Simulation summary

1. one Au adatom on free-standing monolayer 1H-MoS2 with two S vacancies, one per face at the closest possible separation, under 2% biaxial tensile strain, at the relaxed adatom position: r2SCAN+rVV10 Bader charge of Au -0.22 e, Hirshfeld moment of Au 0.03 μB, net spin moment 1 μB, shortest Au-Mo distance 2.71 Å